Calculated properties

| Compound | Space group | Case | measured | Functional | Remark | net spin moment [μB/atom] |
|---|---|---|---|---|---|---|
| RuCo2Cu2Al5 | Amm2 | - | - | HSE06 | - | 0.28 |
| Fe2Ni | Pnma | - | - | PBEsol | - | 1.73 |
| WFePt2 | P4/mmm | (110) surface, 5.8 Å film | - | PBEsol | - | 0.78 |
| LiFeAl2O6 | C2/m | (0 1 0)-oriented surface, 4.2 Å thick film | - | HISS | not the ground state | 0.30 |
| MnNi4Ge | - | (100)-oriented slab, roughly 11 angstroms thick, using the ordered phase's crystallographic axes, outermost nickel atoms replaced by palladium | - | PBEsol | - | 0.65 |
| IrNi3 | P4/mmm | (1 1 0)-oriented surface, 11.0 Å thick film | - | rev-vdW-DF2+SOC | - | 0.32 |
| CoVO4 | Cmcm | (1 1 0)-oriented surface, 13.5 Å thick film | - | HSE06 | - | 0.11 |
| Sr2FeTaO6 | - | (010)-oriented slab, ~11 Å thick, outermost O replaced by Se | - | PBEsol | - | 0.40 |
| Co2NiCu | I-4m2 | (1 0 0)-oriented surface, 5.3 Å thick film | - | PBEsol | - | 1.04 |
| NiFe | - | (110) film, about 9 Å thick ({100} on the underlying cubic axes), with Ru for the outermost Fe | - | vdW-DF-cx | - | 1.19 |
| TlCrOsO6 | P312 | - | - | EV93 | - | 0.34 |
| MgMnNi2N | P4/mmm | - | - | SCAN | - | 0.72 |
| UPtIn | P-62m | - | saturation moment per atom 0.0833 μB (Fe2P type, polycrystal, 4.2 K, spontaneous moment) | r2SCAN | - | 0.82 |
| MnCoZn2 | I4/mmm | (1 0 0)-oriented surface, 5.5 Å thick film | - | LDA | - | 1.14 |
| KVH2Cl2 | P4/mmm | - | - | N12 | - | 0.33 |
| Heusler DyPd2In | - | - | - | OFR2 | - | 1.20 |
| CrAl | Imma | (110) surface, 11.0 Å film | - | PBEsol | doubtful | 0.22 |
| Fe5Co3 | I4/mmm | (100) surface, 7.9 Å film | - | PBEsol | - | 2.31 |
| Li3PrSb2 | P-3m1 | (10-10)-oriented surface, 7.9 Å thick film | - | r2SCAN | - | 0.34 |
| CoCu2 | P2/m | (001) surface, 12.3 Å film | - | HSE06 | - | 0.66 |
| CuAsF5 | C2/c | sheet, 2 layers | - | r2SCAN+D3(BJ) | not the ground state | 0.14 |
| Ru2CoAl2 | I4/mmm | (0 0 1)-oriented surface, 14.0 Å thick film | - | HSE06 | - | 0.60 |
| double perovskite Sc2MnNiO6 | - | (0 1 0)-oriented surface, 8.0 Å thick film | - | PBEsol+U | not the ground state | 0.50 |
| Co4FePtNi12 | P-1 | - | - | HSE06 | - | 1.16 |